First-principles data

a free-standing (101) slab of tetragonal (P42/nmc) HfO2 with 5 cation layers (indices based on a 3.6 × 3.6 × 5.2 Å unit cell, -1.5% in-plane biaxial strain, no adsorbates) was studied in one-shot HSE06 on r2SCAN+rVV10 orbitals and geometries (remark: not checked against measurements; the k-mesh can miss a band edge), where its average bulk-based EA of the two surfaces equals 2.12 eV.
a polar o-phase (Pca21) ZrO2 (010) film with 8 layers of metal ions and vacuum on both sides (polar axis along c, in-plane lattice parameters relaxed, areas refer to the as-cut cell, clean surfaces) was studied in one-shot HSE06 on r2SCAN+rVV10 orbitals and geometries (remark: not checked against measurements; the k-mesh can miss a band edge), where its average bulk-based EA of the two surfaces equals 2.81 eV.